Computed values

With rev-vdW-DF2, we obtain for the tin selenide SnSe3 (space group Cmcm, #63) a magnetic moment per atom of 0.00 μB per atom.

With derived from a search for surface states (r²SCAN+rVV10), we obtain for iridarsenite (IrAs2) (remark: may differ on a face or cut of like energy) a fraction of the bulk semilocal band gap retained at the surface of 36 %.

Calculations on the (010) surface plane of gold silicide AuSi (space group Pnma, #62) with r²SCAN+rVV10 yield a surface energy γ of 0.87 J m-2.

Calculations on Fe7Ti3O15 (space group P-1) with r²SCAN+U (remark: the magnetic order is undecided) yield a magnetic moment per atom of 0.16 μB per atom.

Calculations on Gd3Sc2Al3O12 (space group P1) with HSE06 yield a calculated E_gap of 6.20 eV.

With r²SCAN, we obtain for CsSbTeO6 (space group Imma, #74) an enthalpy of formation of -1.53 eV per atom.

With r²SCAN, we obtain for the (100) surface plane of magnesium rhodium silicide Mg2Rh3Si (space group Cmmm, #65) a surface energy γ of 1.82 J m-2.

With the study of doping limits (r²SCAN+rVV10, against HSE06's band edges), we obtain for the magnesium beryllium telluride MgBeTe2 (space group I-42d, #122) an n-type doping limit below the CBM of 0.58 eV, a p-type dopability limit above the valence band edge of -0.30 eV and a lower of the n-type and p-type doping limits of -0.30 eV.